Calculated properties

Calculations on the (100) facet of θ-aluminum oxide (space group C2/m, monoclinic) (thickness t = 11.4 Å) with DFT-LDA yield an avg. NN distance r<sub>NN</sub> of 1.778 Å, a geometric slab thickness excluding atomic radii of 9.531 Å and a separation of the closest pair of atoms of 1.743 Å.